Computed values

Crystal; Space group; Case; Functional; Remark; me* [m₀]
BiSbO4; I41/a; -; HSEsol+SOC; -; 0.66
At2Br5Cl; Cm; -; rVV10; -; 0.31
Mg2HgZn2Se5; I-4m2; -; SOGGA; -; 0.10
CaAg2SiS4; I222; -; SCAN+rVV10; -; 0.28
Zr4Rh4Sb3As; P-43m; -; DFT-PBEsol; doubtful: two programs disagree under PBEsol; 1.29
As4SeS3Br4; Cm; -; BEEF-vdW; doubtful; 0.41
Y3BiO4Se2; Amm2; -; SG4; -; 0.89
K2LiRhF6; Fm-3m; -; DFT-r2SCAN; -; 3.02
SiSe; Cmc21; ultrathin sheet, 2 monolayers; HSE06+D3; doubtful; 0.21
Zn4TeSSe2; Pm; -; WC; -; 0.11
CrGaSe3; Cmc21; -; vdW-DF2; -; 0.79
Al4Si2SeS; I-4; -; HSE12; -; 0.38
NiPO4; I41md; -; DFT-PBEsol; doubtful: the gap is so narrow that the bands may be inverted; 0.98
HfTiPd4O12; C2/m; -; DFT-r2SCAN; -; 0.71
In2S5; C2/m; -; DFT (LDA); -; 0.28
GaAl3AsP2Bi; Cm; -; DFT-r2SCAN; -; 0.21
NaAcPb2Se2S2; Imm2; -; DFT-PBEsol; -; 0.30
Ca2LaInSe2S2; P2/m; -; DFT-HSE06; -; 0.52
K2Pd3Se4; Fmmm; -; HISS; -; 0.55
AgZnPS4; I-4; -; DFT-PBEsol; -; 0.36
SbSeCl; R-3m; ultrathin sheet, 5 monolayers; r2SCAN+D4; -; 0.20
α-ZrI2; -; ultrathin sheet, 4 monolayers; r2SCAN+D3(BJ); -; 0.63
Au3TaSe2S2; Cmm2; -; DFT-PBEsol; -; 0.19
FrK2NbO4; I-42m; -; HISS; -; 0.52